optB88-vdW//rev-vdW-DF2 gives the elementary step Ir(cod)(ads) → Ir(cyclo[CCH2CH2CHCHCH2CH2CH])(ads) + H(ads) on Ir(100) (cod: 1,5-cyclooctadiene) (remark: this method puts whole depositions too far uphill) a surface reaction energy ΔE, each adsorbate in its own cell of -0.04 eV.

rev-vdW-DF2//r²SCAN+rVV10 predicts that the etch step (*Si)2(*SiF)SnF + F2(g) → (*Si)2SnF2 + *SiF2 (F2 breaking the Sn-Si dimer bond; Sn in place of the reacting Si atom) on F-Si(100) surface (2×1, 1 F on each dimer atom) (1.18 nm² slab model) (remark: not checked against measurements) has a ΔE (separated reactants → product) of -7.19 eV.

r²SCAN+rVV10//rev-vdW-DF2 predicts that the reaction Mo(N(CH3)2)4* → Mo(CH3NCH2)(N(CH3)2)3* + H* on Si-terminated tetragonal MoSi2(112) (remark: this method puts whole depositions too far uphill) has a surface reaction energy ΔE, each adsorbate in its own cell of -0.35 eV.

r²SCAN+rVV10 gives the ligand transfer F* + TiCl4 → Cl* + TiFCl3, which hands Cl to a top Ga atom (originally bonded to 3 F and 2 O; already with 1 Cl in place of as many F) on fluorinated β-Ga2O3(010), with 11.6 F per nm² (1.37 nm² cell) (remark: not checked against measurements; the ligand ends on another atom; the surface is metastable, as it has a lower form) an E(separated products) − E(most strongly bound state found) of 1.49 eV.

r²SCAN+rVV10//rev-vdW-DF2 gives the reaction Al(CH3CH(CH2)CH3)3Cl* + ZrCpCl2* → Al(CH3CH(CH2)CH3)2Cl* + Zr(CH3CH(CH2)CH3)CpCl2* on Al-terminated D023-ZrAl3(110) (remark: this method puts whole depositions too far uphill) a surface reaction energy ΔE, each adsorbate in its own cell of 0.18 eV.

HSE06-D3(BJ)//r²SCAN+rVV10 predicts that the etch step (*N)SiF3 + HCl(g) → *NH + SiClF3(g) (HCl breaking the last Si-N back bond; once the site has reacted with 2 HF) on a-Si3N4 surface model with 4.3 NH2 sites and 4.3 NH sites per nm² (Si site with initial Si-F bond lengths of 1.57, 1.58 and 1.59 Å and Si-N of 1.68 Å, cleavage of the 1.68 Å bond, 1.16 nm² surface cell) (remark: not checked against measurements; its edge-sharing tetrahedra may be unusually reactive; one patch of a glass that a learned potential made; one site of one small amorphous model; the reference surface relaxed to a lower form; the surface is metastable, as it has a lower form) has a net energy change from isolated reactants to isolated products of 0.19 eV and a reaction energy from separated reactants to adsorbed products of -0.06 eV.

RPBE//r²SCAN+rVV10 predicts that the reaction O-Zr(C5H5)(NMe2)2* + H2O → O-Zr(C5H5)(NMe2)(OH)* + HNMe2 (co-reactant's ligand exchange; following O-H* + ZrCp(NMe2)3 → O-Zr(C5H5)(NMe2)2* + HNMe2; the grafted Zr is bonded to one O of the surface; one surface proton has also moved) on a-Ta2O5 with 4.7 OH/nm² (lateral cell area of 1.27 nm²) (remark: not checked against measurements; one patch of a glass that a learned potential made; other bonds change too; the starting surface has a lower form) has an E(separated products) − E(separated reactants) of -0.80 eV, a reaction energy from separated reactants to adsorbed products, before desorption of -0.48 eV and an E_des of the gaseous product of -0.33 eV.

rev-vdW-DF2 gives the reaction Ni(iPr-dad)* → Ni* + iPr-dad* on Al-terminated NiAl(100) (iPr-dad: 1,4-diisopropyl-1,4-diazabutadiene) (remark: this method puts whole depositions too far uphill) a surface reaction energy ΔE, each adsorbate in its own cell of -0.37 eV.

RPBE//rev-vdW-DF2 gives the reaction Al(N(CH3)2)3I* → Al(N(CH3)2)3* + I* on Al/Cu-terminated θ-CuAl2(101) (remark: this method puts whole depositions too far uphill) a surface reaction energy ΔE, each adsorbate in its own cell of -0.69 eV.

rev-vdW-DF2 predicts that the reaction cyclo[CH2CHCHCHCHCH]* → C6H6* + H* on Al/Ru-terminated RuAl(110) (remark: not checked against measurements) has a surface reaction energy ΔE, each adsorbate in its own cell of -0.47 eV.

RPBE//rev-vdW-DF2 predicts that the reaction MoCp2Cl2* + H* → MoCpCl2* + CpH* on Mo(110) (remark: this method puts whole depositions too far uphill) has a surface reaction energy ΔE, each adsorbate in its own cell of -2.10 eV.

r²SCAN+rVV10//rev-vdW-DF2 gives the decomposition of CH3CH2I* to C2H5* + I* on the (0001) surface of ruthenium precovered with ethylbenzene at 1.3 molecules per square nanometer (1.59 nm² cell, PhEt: ethylbenzene) (remark: not checked against measurements) a surface reaction energy ΔE, each adsorbate in its own cell of -1.69 eV.

r²SCAN+rVV10//rev-vdW-DF2 predicts that the reaction Al(C2H5)(acac)* → Al(acac)* + C2H5* on Al-terminated Ni2Al3(10-11) (acac: acetylacetonate) (remark: this method puts whole depositions too far uphill) has a surface reaction energy ΔE, each adsorbate in its own cell of 0.42 eV.

optB88-vdW//rev-vdW-DF2 predicts that the reaction CN* → C* + N* on Al/Cu-terminated η2-CuAl(001) (axes b < c < a) (remark: not checked against measurements) has a surface reaction energy ΔE, each adsorbate in its own cell of 0.85 eV.

r²SCAN+rVV10 predicts that the etch step SF4(g) → 2 F (each on 2 Zr) + SF2 (on 1 O), with the surface's Zr-O parted (SF4 breaking its S-F bond) on clean m-ZrO2(001) (A = 1.07 nm² per surface cell) (remark: not checked against measurements; the surface is metastable, as it has a lower form) has a ΔE_rxn (separated reactants → product) of -5.17 eV.

optB88-vdW//rev-vdW-DF2 predicts that the SiH2I2* → SiHI2* + H* step on IrSi(011) with Si termination, axes b < a < c, and 8.3 I per nm² preadsorbed (lateral cell area: 1.57 nm²) (remark: not checked against measurements; the layer rearranges into a higher form than its reference, and a lower one may exist; an adsorbed state may be short-lived) has a surface reaction energy ΔE, each adsorbate in its own cell of 1.02 eV.

RPBE//r²SCAN+rVV10 predicts that the etch step (*F)(*P)(*PF)2InF2 → the surface without it + InF3(g) (InF3 leaving; once the site has reacted with 3 F2) on clean InP(110) (A = 1.47 nm² per surface cell) (remark: not checked against measurements; it's only for a move to another site; other bonds change too) has a surface reaction energy before product desorption of -0.02 eV.

rev-vdW-DF2 predicts that the Si3H8* → SiH3SiH2SiH2* + H* step on Si-terminated NbSi2(10-12) at a CH3 precoverage of 7.8 nm⁻² (lateral cell area: 1.53 nm²) (remark: not checked against measurements; the surface itself rearranges; it may split as it lands; an adsorbed state may be short-lived; may include a further rebuilding of the surface) has a surface reaction energy ΔE, each adsorbate in its own cell of -0.31 eV.

PBE0-D3(BJ) on r²SCAN+rVV10 geometries gives the reaction Ge-Se + HBr → Ge-Br + H-Se of one molecule with one Ge-Se bond in vitreous GeSe2 (at one Ge–Se–Ge linkage of 94°, 2.44 Å breaking bond selected for a low-energy final state, target Ge bonded to 2 Se, leaving Se to 2 Ge) (remark: the same calculation in r2SCAN+rVV10 missed its lab check on reaction energies; a learned potential made the glass) a reaction energy relative to the gas-phase molecule and the pristine glass (negative = exothermic) of -0.29 eV.

RPBE//r²SCAN+rVV10 gives the reaction O-H* + Mg(EtCp)2 → O-Mg(EtCp)* + EtCpH (first ligand exchange) on α-cristobalite SiO2(101) surface with 4.9 single silanol groups/nm² (lateral cell size 1.63 nm²) (remark: not checked against measurements) a net energy change from isolated reactants to isolated products of 0.15 eV, an E_rxn at the preferred site among those considered (non-interacting reactants to non-interacting products) of -0.56 eV, a reaction energy from isolated reactants to adsorbed products (before desorption) of 0.11 eV and a desorption energy E_des of the gaseous product of 0.04 eV.

optB88-vdW//rev-vdW-DF2 gives the reaction Hf(N(CH3)2)4(NH)* → Hf(N(CH3)2)3(NH)* + N(CH3)2* on Hf/N-terminated HfN(100) (remark: this method puts whole depositions too far uphill) a surface reaction energy ΔE, each adsorbate in its own cell of -0.26 eV.

r²SCAN+rVV10//rev-vdW-DF2 predicts that the reaction EtCpH* → (EtCp)* + H* on Ni/Si-terminated NiSi(111) precovered with 1.9 (EtCp) per nm² (1.54 nm² cell, EtCpH: 1-ethylcyclopentadiene) (remark: not checked against measurements) has a surface reaction energy ΔE, each adsorbate in its own cell of -0.59 eV.

r²SCAN+rVV10//rev-vdW-DF2 predicts that the surface reaction CH3CH2I_ads → CH2CH2I_ads + H_ads on Rh(111) with 9.9 × 10¹⁴ cm⁻² of preadsorbed CO (lateral cell area: 1.01 nm²) (remark: not checked against measurements; the slab's lower magnetic state isn't used) has a surface reaction energy ΔE, each adsorbate in its own cell of 0.73 eV.

r²SCAN+rVV10 gives the etch step (*GeH)(*Si)2Si(OH) + HBr(g) → (*GeH)(*Si)SiBr(OH) + *SiH (HBr breaking the Si-Si back bond) on OH/H-terminated Si0.5Ge0.5(100) (OH on dimer Si, H on dimer Ge, on alternate sides of the row) (one Si whose initial neighbour distances are O 1.66, Si 2.35, Si 2.37, Ge 2.47 Å, in a 1.22 nm² cell) (remark: not checked against measurements; one random arrangement of the alloy; other bonds change too) a ΔE_rxn (separated reactants → product) of -0.58 eV.

r²SCAN+rVV10//rev-vdW-DF2 predicts that the surface reaction MoI2_ads + H_ads → MoI_ads + HI_ads on Si-terminated Mo5Si3(110) (remark: this method puts whole depositions too far uphill) has a surface reaction energy ΔE, each adsorbate in its own cell of 2.72 eV.

rev-vdW-DF2 gives NH3* + O* → NH2* + OH* on Ti5Si3(0001) (Si/Ti termination) (remark: not checked against measurements; the program warned about an electronic state; an adsorbed atom has sunk below the surface) a surface reaction energy ΔE, each adsorbate in its own cell of 0.80 eV.

r²SCAN+rVV10 predicts that the reaction Sn-O + HF → Sn-F + H-O of one molecule with one Sn-O bond in amorphous ZnSnO3 (at one 2.03 Å bond picked for a low product, with the attacked Sn bonded to 5 O, and the leaving O to 3 Sn at angles of 114° and 144° to the bond) (remark: this method missed its lab check on reaction energies; a learned potential made the glass; other bonds change too; the search is unsure in glasses with a metal; the molecule splits at another bond first; the attacked bond doesn't fully break) has a reaction energy relative to the gas-phase molecule and the pristine glass (negative = exothermic) of -1.05 eV.

rev-vdW-DF2 predicts that the reaction HfF* + H* → Hf* + HF* on Si-terminated HfSi(210) (axes b < c < a) (remark: this method puts whole depositions too far uphill) has a surface reaction energy ΔE, each adsorbate in its own cell of 2.32 eV.

r²SCAN on r²SCAN+rVV10 geometries predicts that the reaction B-N + HBr → B-Br + H-N of one molecule with one B-N bond in amorphous SiBCN with 8% H (modelled as Si28B24N54C8H10) (at one 1.46 Å bond picked for a low transition state, with the attacked B bonded to 2 N and 1 C, and the leaving N to 1 B and 2 Si at angles of 109° and 114° to the bond) (remark: the same calculation in r2SCAN+rVV10 missed its lab check on reaction energies; the glass is a bond-switching model; this glass's gap and easiest reactions may be those of defects; the molecule falls apart with no barrier; the attacked bond doesn't fully break) has a reaction energy relative to the gas-phase molecule and the pristine glass (negative = exothermic) of -0.82 eV.

r²SCAN+rVV10 predicts that the etch step *Ir + *OH + HF(g) → *Ir-F + H2O(g) (HF turning OH into H2O; once the site has reacted with 1 HF) on clean IrO2(110) (A = 1.20 nm² per surface cell) (remark: not checked against measurements; other bonds change too) has a reaction energy from the separated reactants to the adsorbed products, before desorption of -1.22 eV.

RPBE//rev-vdW-DF2 gives the reaction Sc(MeCp)3* + H* → Sc(MeCp)2* + MeCpH* on Sc/Si-terminated ScSi(010) (axes c < a < b) (MeCpH: 1-methylcyclopentadiene) (remark: this method puts whole depositions too far uphill; an adsorbed state has a lower form, perhaps behind a barrier) a surface reaction energy ΔE, each adsorbate in its own cell of -0.03 eV.

rev-vdW-DF2//r²SCAN+rVV10 gives the reaction C5H5* + H* → CpH (ligand's removal by adsorbed hydrogen; following CpH → C5H5* + H*) on pristine Cu(111) surface (lateral cell area of 0.88 nm²) (remark: not checked against measurements) an E_rxn to fully separated products of 0.94 eV, a ΔE_rxn (adsorbed products, before desorption) of 0.39 eV and an E_des of the gaseous product of 0.54 eV.